compound & case & theory & remark & result \\
\hline
Si(001)-(2×1):H with rebonded SB steps & reaction SiHCl3(g) + H* → SiHCl2* + HCl(g) (exchange with a surface group; the two bonds swap partners) at a surface Si atom that is rebonded to a step, surface supercell of 4.73 nm² & rev-vdW-DF2//r2SCAN+rVV10 & not checked against measurements & adsorption energy before reaction (negative if bound) -0.32 eV; reaction energy (from the separated reactants to the separated products) 0.43 eV; reaction energy (from the separated reactants to the adsorbed products, before desorption) 0.25 eV; desorption energy of the gaseous product 0.18 eV \\
hydroxylated α-Al$_{2}$O$_{3}$(0001) with 15.3 bridging OH/nm² & reaction O-H* + SiCl4 → O-SiCl3* + HCl (first ligand exchange), surface supercell of 1.37 nm² & HSE06-D3(BJ)//r2SCAN+rVV10 & not checked against measurements & adsorption energy before reaction (negative if bound) -0.57 eV; reaction energy (from the separated reactants to the separated products) -0.52 eV; reaction energy (from the separated reactants to the separated products, at the best site found) -0.67 eV \\
otherwise H-covered Si(110) & reaction SiH2Cl2(g) → SiHCl2* + H* (dissociative adsorption; SiHCl2 goes to the Ge atom and H to the Si atom) at two bonded surface atoms (bare Si and bare Ge), 1.25 nm² cell & HSE06-D3(BJ)//r2SCAN+rVV10 & not checked against measurements & adsorption energy before reaction (negative if bound) -0.58 eV; reaction energy (from the separated reactants to the product) -2.32 eV \\
otherwise H-terminated 4H-SiC(11$\bar{2}$0) & reaction H2O(g) → OH* + H* (dissociative adsorption; OH goes to the Si atom and H to the C atom) at two bonded surface atoms (bare Si and bare C), surface supercell of 1.07 nm² & r2SCAN+rVV10 & not checked against measurements & adsorption energy before reaction (negative if bound) -1.09 eV; reaction energy (from the separated reactants to the product) -4.02 eV \\
clean Ge(001)-2x1 & reaction AsH2C(CH3)3(g) → AsHC(CH3)3* + H* (dissociative adsorption) at the two atoms of one dimer (bare Ge and bare Ge), surface supercell of 2.56 nm² & rev-vdW-DF2//r2SCAN+rVV10 & not checked against measurements & adsorption energy before reaction (negative if bound) -1.03 eV; reaction energy (from the separated reactants to the product) -1.51 eV \\
non-crystalline SiO$_{2}$ carrying 4.1 Si-CH$_{3}$ moieties per nm² & etch step (*O)3Si(CH3) + HCl(g) → (*O)3SiCl + CH4(g) (HCl replacing CH3), Si site with initial Si-O bond lengths of 1.61, 1.64 and 1.66 Å and Si-C of 1.84 Å, cleavage of the 1.84 Å bond, 1.45 nm² surface cell & rev-vdW-DF2//r2SCAN+rVV10 & not checked against measurements; one patch of a glass that a learned potential made; one site of one small amorphous model & adsorption energy before reaction (negative if bound) -0.37 eV \\
hydroxylated bixbyite In$_{2}$O$_{3}$(111) surface with a bridging OH density of 3.4 nm⁻² & reaction O-InMe2* + H2O → O-InMe(OH)* + CH4 (co-reactant's ligand exchange; following O-H* + InMe3 → O-InMe2* + CH4; the grafted In is bonded to one O and one OH of the surface), surface supercell of 1.78 nm² & ωB97M-V//r2SCAN+rVV10 & not checked against measurements & adsorption energy before reaction (negative if bound) -1.05 eV; reaction energy (from the separated reactants to the separated products) -0.88 eV; reaction energy (from the separated reactants to the adsorbed products, before desorption) -1.08 eV; desorption energy of the gaseous product 0.20 eV \\
(0001) surface of β-Si$_{3}$N$_{4}$ covered by 6.0 NH$_{2}$ and 6.0 NH per nm² & reaction N-H* + WF6 → N-WF5* + HF (first ligand exchange), surface supercell of 1.50 nm² & rev-vdW-DF2//r2SCAN+rVV10 & not checked against measurements; other bonds change too & adsorption energy before reaction (negative if bound) -0.81 eV; reaction energy (from the separated reactants to the separated products) -0.58 eV; reaction energy (from the separated reactants to the adsorbed products, before desorption) -0.52 eV; desorption energy of the gaseous product -0.06 eV \\
AlN(10$\bar{1}$0) with Al-NH$_{2}$ and N-H surface groups, one on each top Al and N atom & reaction N-H* + MoO2Cl2 → N-MoO2Cl* + HCl (first ligand exchange), surface supercell of 0.93 nm² & RPBE//r2SCAN+rVV10 & not checked against measurements & adsorption energy before reaction (negative if bound) -0.11 eV; reaction energy (from the separated reactants to the separated products) 0.58 eV; reaction energy (from the separated reactants to the separated products, at the best site found) 0.46 eV; reaction energy (from the separated reactants to the adsorbed products, before desorption) -0.12 eV; desorption energy of the gaseous product 0.69 eV \\
clean Ge(001)-2×1 & reaction PH3(g) → PH2* + H* (dissociative adsorption; PH2 goes to the Ga atom and H to the Ge atom) at the two atoms of one dimer (bare Ge and bare Ga), 2.56 nm² cell & HSE06-D3(BJ)//r2SCAN+rVV10 & not checked against measurements; the adsorbed state is at another site & adsorption energy before reaction (negative if bound) -1.14 eV \\
clean 2×1 surface of pseudomorphic Si$_{0.25}$Ge$_{0.75}$(001) with the Si in-plane lattice parameter (in-plane strain −3.0%) & reaction AsH3(g) → AsH2* + H* (dissociative adsorption) at the two atoms of one dimer (bare Si and bare Si), surface supercell of 2.36 nm² & r2SCAN+rVV10 & not checked against measurements; one random arrangement of the alloy & adsorption energy before reaction (negative if bound) -0.93 eV; reaction energy (from the separated reactants to the product) -2.43 eV \\
hydroxylated monoclinic-phase HfO$_{2}$ (001), bridging OH site density 7.6 per nm² & reaction O-H* + Hf(NEtMe)4 → O-Hf(NEtMe)3* + HNEtMe (first ligand exchange), surface supercell of 1.06 nm² & HSE06-D3(BJ)//r2SCAN+rVV10 & not checked against measurements; crowded by its periodic images & adsorption energy before reaction (negative if bound) -2.51 eV \\